Computed values

At the r2SCAN + Boltzmann transport with electron-phonon scattering level, Pt2CuAl (space group P4/mmm) (remark: this method missed its lab check on Hall coefficients for a constant mean free path) shows a low-field Hall coefficient R_0 for H ∥ a at T = 295 K of 4.18 ×10⁻¹⁰ m³/C, an initial slope dρ_H/dB of the ordinary Hall resistivity at 295 K for B ∥ c (negative if electron-like) of 10.4 ×10⁻¹⁰ m³/C, an ordinary Hall coefficient R_0 in the weak-field limit at 295 K, averaged over directions (negative for electron-like carriers) of 6.27 ×10⁻¹⁰ m³/C and a Hall mobility μ_H limited by electron-phonon scattering (T = 295 K, from orientationally averaged quantities) of 58 cm2/V·s. At the optB88-vdW//rev-vdW-DF2 level, CCHCHC(C)C* dissociation into CCHCHCC* and C* on Ru(10-15) (remark: the same calculation in rev-vdW-DF2 missed its lab check) shows an intrinsic activation energy of the surface step, from the adsorbed reactant of 1.19 eV. At the RPBE level, tetragonal molybdenum silicide (MoSi2) (space group I4/mmm) (C11b phase, pure shear stress on the (001) plane in the [100] direction) (remark: not checked against measurements) shows a critical engineering shear strain at the stress peak of 23.4 %. At the PBEsol + Boltzmann transport with a constant relaxation time level, monoclinic Ni13In9 intermetallic (space group C2/m) (r²SCAN geometry, b < c < a setting) (remark: the same calculation in r2SCAN missed its lab check on Hall coefficients for a constant mean free path) shows an ordinary Hall coefficient R_0 in the weak-field limit at 295 K, averaged over directions (negative for electron-like carriers) of -0.792 ×10⁻¹⁰ m³/C. According to PBEsol + Landauer transport, Mo substituting for Cu at the (101)[010] symmetric tilt grain boundary in θ-CuAl2 (4.34 solute atoms per nm²) (remark: the same calculation in r2SCAN missed its lab check on pure metals' clean boundaries; a lower structure of the clean boundary exists; the solute changed the boundary's structure; may not be converged) has an increase in resistance-area product over the clean boundary of 1.91 fΩ m², a RA of 2.55 fΩ m², an average electron reflection coefficient of 72.0 % and a Landauer conductance divided by cross-sectional area of 0.2829 ×10¹⁵ S/m². According to ωB97M-V//ωB97X-D3(BJ), the gas-phase oxygen atom transfer reaction MoO3 + CO → MoO2 + CO2 (remark: this method missed its lab check on activation energies; the saddle lies below the separated products; part of the path wasn't followed, so the barrier may be higher) has an enthalpy of the singlet transition state relative to the separated reactants at 298 K of -44.8 kJ mol⁻¹. According to scalar-relativistic LDA, an isolated pair of neutral Na and Ge atoms (lowest electronic state found, relative to the separate atoms) (remark: not checked against measurements) has a potential energy of interaction with the atoms 0.15 Å apart of 11659.4 eV, a potential energy of interaction with the atoms 0.2 Å apart of 6727.4 eV, a potential energy of interaction with the atoms 0.25 Å apart of 4284.4 eV, a potential energy of interaction with the atoms 0.3 Å apart of 2806.0 eV, a potential energy of interaction with the atoms 0.35 Å apart of 1900.0 eV and a potential energy of interaction with the atoms 0.4 Å apart of 1327.1 eV. At the ωB97M-V//r2SCAN+rVV10 level, the etch step (*Si)3SiH + H2O(g) + H2O(g) → (*Si)2SiH(OH) + *SiH + H2O(g) (H2O breaking the Si-Si back bond, with a second H2O as the proton's relay) on Si(111) covered by 1 ML H (one per top Si atom) (1.15 nm² slab cell) (remark: r2SCAN+rVV10 missed its lab check on barriers) shows a barrier height measured from the adsorbed state of 2.53 eV, a transition-state energy relative to the separated reactants of 2.05 eV and a reverse activation energy from the adsorbed products of 2.35 eV.